Calculated properties

According to HSE06, cubic LaCu5 (F-43m) has a lowest optical phonon at the zone centre (negative if imaginary) of 84.73 cm⁻¹.
According to PBEsol, MgNi4Sb2 (R-3m) has a volume of 15.8 Å³ per atom.